DFT results

DFT (PBEsol) run on Mg2Cd3Te5 (I-4m2, tetragonal), (100) surface, 4.6 Å film finished: E_surf = 0.3 J/m^2
r2SCAN+rVV10 run on Ta6CrRu (I4/mmm, tetragonal), (100) surface, 4.5 Å film finished: E_surf = 3.1 J/m^2
hybrid DFT (HSE06) run on Au3Sb2 (Ibam, orthorhombic), (010) surface, 22.7 Å film (remark: doubtful: it includes the strain energy of another functional's geometry) finished: E_surf = 0.4 J/m^2
DFT (PBEsol) run on Hg5Se3Te2 (Imm2), (100) surface, 8.9 Å film (remark: doubtful: the cells may differ in a second way, such as a distortion that only some of them made, so their differences needn't come from the stated change) finished: E_surf = 0.2 J/m^2
HISS+SOC run on Ba4Sr3Ca2 (C2/m, monoclinic), (110) surface, 12.5 Å film (remark: doubtful: it includes the strain energy of another functional's geometry) finished: E_surf = 0.3 J/m^2
DFT (PBEsol) run on CaMgAu4In2 (R-3m), (11-20) surface, 4.8 Å film finished: E_surf = 0.8 J/m^2
DFT (r2SCAN) run on NbW2Mo4 (Fmmm), (110) surface, 3.9 Å film finished: E_surf = 3.2 J/m^2
HISS run on YWN3 (Pmc2_1, orthorhombic), (010) surface, 17.7 Å film (remark: doubtful: it includes the strain energy of another functional's geometry) finished: E_surf = 1.1 J/m^2